compound; symmetry; method; result
PuCu₂Ag₃O₆; C2/m; HSE06; calculated smallest valence-to-conduction band separation at the same k-point 2.31 eV
C₇H₄NO₄Rh; P2₁/c; r²SCAN+rVV10; calculated smallest valence-to-conduction band separation at the same k-point 1.85 eV
ZrCaLi₂Se₄; P2/m; HSE06; "calculated smallest valence-to-conduction band separation at the same k-point 1.33 eV; calculated energy gap including spin-orbit interaction 1.20 eV; calculated direct band gap with SOC 1.20 eV"
ε-VO₅P; Cc; HSE06; "calculated smallest valence-to-conduction band separation at the same k-point 3.34 eV; calculated energy gap including spin-orbit interaction 3.31 eV"